DFT results

In2AsSb [P-4m2], at 3 GPa; RPBE (remark: without LO-TO splitting); highest phonon wavenumber at q = 0 (without LO–TO splitting): 207 cm^-1
KAg3Li4S4 [P-43m]; MACE-MPA-0 (machine-learned potential) (remark: without LO-TO splitting); highest phonon wavenumber at q = 0 (without LO–TO splitting): 315 cm^-1
lanthanum trihydride (LaH₃) [Fm3̄m, no. 225]; PBEsol (remark: without LO-TO splitting); highest phonon wavenumber at q = 0 (without LO–TO splitting): 965 cm^-1
Pb2ZrTiO6 [P4/mmm]; SevenNet-0 (machine-learned potential) (remark: without LO-TO splitting); highest phonon wavenumber at q = 0 (without LO–TO splitting): 713 cm^-1
Ga₃InSe₃S [P3m1, no. 156]; r2SCAN+rVV10 (remark: without LO-TO splitting); highest phonon wavenumber at q = 0 (without LO–TO splitting): 322 cm^-1
Ag3CuI4 [R-3m]; PBE (remark: without LO-TO splitting); highest phonon wavenumber at q = 0 (without LO–TO splitting): 104 cm^-1
MgCu₂Zn₂O₅ (magnesium copper zinc oxide) [R3m, no. 160]; MACE-MPA-0 (machine-learned potential) (remark: without LO-TO splitting); highest phonon wavenumber at q = 0 (without LO–TO splitting): 530 cm^-1
tin dioxide (SnO₂) [C222₁, no. 20], on the lattice of TiO2; PBE (remark: without LO-TO splitting); highest phonon wavenumber at q = 0 (without LO–TO splitting): 885 cm^-1; vs experiment: unstrained SnO2 (rutile, P42/mnm): highest zone-centre phonon = 782 cm⁻¹ (single crystal, B2g, Raman active)